Computed values

crystal; space group; case; functional; remark; result
wurtzite AlAs; -; -3% biaxial strain in the (10-10) plane; DFT-PBEsol; -; lowest zone-center optical phonon frequency (negative if imaginary) 57.12 1/cm
SbBP2; P3m1; -; PET-MAD-S 1.6 (machine-learned potential); without LO-TO splitting; top zone-centre optical mode 785 1/cm